Simulation summary

gaseous [MgF2]2, name: magnesium difluoride dimer | ωB97M-V//ωB97X-D3(BJ) | Mg 3s share of the extra electron's orbital in the rearranged anion 69 % | F 2p share of the extra electron's orbital in the rearranged anion 5 % | share of the extra electron's orbital in the rearranged anion that lies outside the free atoms' occupied shells 23 % | root-mean-square radius of the extra electron's orbital in the rearranged anion 2.1 Å
polar Pca2₁ phase of Hf0.5Zr0.5O2 with 12.5 cat.% Lu and 12.5 cat.% Ta, zero external stress, random alloy modelled by one Hf12Zr12Lu4Ta4O64 SQS | HSE06 hybrid DFT | mean static permittivity (at fixed strain) 23.5 | static permittivity along the long axis a (at fixed strain) 20.4 | static permittivity along b (at fixed strain) 25.8 | static permittivity along the polar axis c (at fixed strain) 24.4
an O vacancy holding two H in amorphous In-Ga-Zn oxide (In:Ga:Zn = 2:1:1) | HISS (remark: a learned potential made the glass; not checked against measurements) | standard deviation over sites of the transition level (+2/0) 0.20 eV | standard deviation over sites of the transition level (+2/0, after any downhill hop at each charge) 0.24 eV
electron attachment to an isolated InH(OH)2 molecule with dissociation into neutral InH(OH) and the OH⁻ anion | CCSD(T)//ωB97X-D3(BJ) (remark: not checked against measurements) | thermochemical threshold energy at 0 K 2.04 eV
surface reaction H2O* + I* ⟶ HI* + OH* on the Ni(111) slab | optB88-vdW//rev-vdW-DF2 (remark: not checked against measurements) | reaction energy (each species adsorbed separately) 1.51 eV
clean (110)-oriented RuAl surface, surface Ru atom (bonded to H, 6 Al and 4 Ru, and to Si of the adsorbate; 0.1 Å above the adsorbate-free surface's top heavy atom; one of 2 alike) beside reacted SiH4 (split into SiH2 (on Ru) and 2 × H (on Ru)), adsorption density 1.00 nm⁻² | PBEsol ΔSCF on r²SCAN+rVV10 geometries (remark: its lab check passed, but had no case like this; other products may be lower) | core-level Ru 3d5/2 binding-energy shift (relative to the substrate's own line) 0.22 eV
monoclinic HfO2 (P21/c), interstitial Hf, charge +2, atom: Hf with 7 O at 2.05 to 2.26 Å, 4.2 Å from the defect | r2SCAN meta-GGA | Bader charge of Hf (ground state) 2.66 e | change in the Bader charge of Hf (from the perfect crystal) 0.01 e
Si(111), with one H on each top Si atom, ordered monolayer of the alkene C14H12 (Si-H* + R-CH=CH2 → Si-CH2CH2R*, R = biphenyl-4-yl), 3.13 molecules per nm², 2 per cell | optB88-vdW on rev-vdW-DF2 geometries (remark: this kind of calculation missed its lab check; such changes were mostly too negative) | change in work function on coating (the step in the vacuum level, with no band bending) -0.37 eV
a-Si3N4 with mixed NH2/NH termination (restructured, 3.4 NH2 groups/nm² exchanged for Cl), lateral cell area of 1.16 nm² | r²SCAN+rVV10 (remark: a rebuilt layer, which a real surface needn't reach; one patch of a glass that a learned potential made) | mean Bader charge (added Cl bonded to 1 Si) -0.79 e | mean Cl-Si bond length (added Cl bonded to 1 Si) 2.063 Å
homogeneous gas reaction in which YCl3 and AlH3 swap ligands to yield YHCl2 and AlH2Cl | PBE0-D3(BJ)//ωB97X-D3(BJ) (remark: not checked against measurements) | reaction enthalpy at 298 K 69.3 kJ/mol
NiSi (Pnma, #62), fluorine at an interstitial site (F_i), a further low-energy site, F surrounded by 1 Si and 3 Ni, offset 1.02 Å from the closest undisplaced Si position | r2SCAN meta-GGA (remark: not checked against measurements) | relative energy (above r2SCAN's most stable site, which has F next to 1 Si and 2 Ni, host Si displaced off the lattice sites; without zero-point energy) 0.08 eV
lone Ru adatom on two epitaxial Ag monolayers strained to the in-plane lattice of the underlying Mo(110) | r²SCAN+rVV10 (remark: not checked against measurements; the added element's arrangement is assumed) | hopping diffusion barrier in the easiest direction 0.346 eV | barrier for exchange with a surface atom 0.736 eV
dried amorphous SiO2, with strained, exposed Si and 1.4 free OH per nm², C atom (bonded to 2 H and 2 C; the lower in binding energy of 2 such) of intact adsorbed BuSH, coverage 0.69 per nm² | PBEsol ΔSCF on r²SCAN+rVV10 geometries (remark: not checked against measurements; one small patch, and a learned potential made the glass; the surface is metastable, as it has a lower form) | core-level C 1s binding-energy shift (relative to C bonded to 2 H and 2 C in gaseous BuSH, 1.52 and 1.53 Å from its heavy neighbours) -0.02 eV
Ge, complex of a substitutional nitrogen impurity and a substitutional phosphorus impurity (NGe–PGe), at the measured lattice, charge 0, C3v symmetry, local vibrational mode: the highest of 3, 2-fold degenerate | RPBE | harmonic wavenumber (64-site cell, one k-point) 573 cm-1
Li2AgAl (F-43m) | RPBE + Boltzmann transport with electron-phonon scattering (remark: the same calculation in r2SCAN missed its lab check) | phonon-limited resistivity at 295 K 7.41 μΩ cm | electron mean free path at 295 K, as ρλ over the phonon-limited resistivity 12.4 nm
amorphous InGaZnO_x (In/Ga/Zn molar ratio 1/2/1), Zn atom (bonded to 4 O; to 5 O without the defect; 2.38 Å from the defect) at an O vacancy holding one H (charge +1; as H on metal; the missing O was bonded to 1 In, 2 Ga and 1 Zn; nearest metals Ga at 1.8 Å, Ga at 2.1 Å, In at 2.2 Å, Zn at 2.4 Å and Zn at 3.6 Å) | LAK on r²SCAN geometries (remark: such values missed their lab check; a learned potential made the glass) | quadrupole coupling C_Q of ⁶⁷Zn 25.6 MHz